Computed values

compound; symmetry; case; functional; theoretical band gap [eV]; measured
Al2BAs3; I-4m2; at 2 GPa; WC; 0.7; -
Sc₂Se₃ (scandium(III) selenide); P2₁/m, no. 11; -; r²SCAN; 1.3; Sc2Se3 (Fddd): band gap = 2.13 eV